Calculated properties

| crystal | space group | system | functional | remark | E<sub>surf</sub> [J/m2] |
|---|---|---|---|---|---|
| tetragonal MgHf<sub>2</sub>N<sub>3</sub>I(110) slab | P4/mmm | 9.0 Å film | MACE-MPA-0 (machine-learned potential) | - | 0.6 |
| rhombohedral GaSbP<sub>6</sub>(11-20) slab | R3m | 14.5 Å film | r2SCAN meta-GGA | doubtful: it includes the strain energy of another functional's geometry | 0.3 |
| tetragonal V<sub>2</sub>RuFe(110) slab | P4/mmm | 6.2 Å film | DFT (PBEsol) | - | 2.7 |
| trigonal LiInTe<sub>2</sub>(11-20) slab | P3m1 | 9.0 Å film | DFT (PBEsol) | - | 0.2 |
| orthorhombic Zr<sub>2</sub>GaBi(010) slab | Amm2 | 3.9 Å film | DFT (PBE) | doubtful: it includes the strain energy of another functional's geometry | 1.3 |
| zinc-blende HgSe | F-43m | (110) surface, 20.0 Å film | LAK | doubtful: it includes the strain energy of another functional's geometry | 0.2 |
| CoB | Pnma | (001) surface, 7.8 Å film | DFT (PBE) | doubtful: it includes the strain energy of another functional's geometry | 3.1 |
| orthorhombic Cd<sub>3</sub>Se<sub>2</sub>S(010) slab | Cmc2<sub>1</sub> | 11.0 Å film | Stillinger-Weber (force field) | - | 0.7 |
| trigonal TaMoCN(11-20) slab | P3m1 | 8.8 Å film | DFT (PBE) | - | 2.5 |
| CoNiCu2 | I-4m2 | (100) surface, 7.1 Å film | EAM (force field) | - | 1.7 |
| monoclinic NiZnAl<sub>2</sub>(100) slab | P2<sub>1</sub>/m | 18.6 Å film | DFT (PBE) | - | 1.1 |
| rhombohedral Ga<sub>2</sub>Al<sub>2</sub>C<sub>3</sub>(11-20) slab | R-3m | 6.7 Å film | DFT (PBE) | - | 1.5 |
| villiaumite (NaF) | - | (001) facet, 9.4 Å film | DFT (PBE) | - | 0.3 |
| monoclinic Sn<sub>2</sub>Si<sub>3</sub>C<sub>2</sub>Ge<sub>3</sub>(010) slab | Cm | 3.8 Å film | PET-OMat-S (machine-learned potential) | - | 0.7 |
| orthorhombic MgHf<sub>2</sub>O<sub>5</sub>(001) slab | Cmcm | 5.2 Å film | DFT-LDA | doubtful: it includes the strain energy of another functional's geometry | 2.2 |
| L10 MnGa | P4/mmm | (101) surface, 6.5 Å film | SevenNet-0 (machine-learned potential) | - | 1.3 |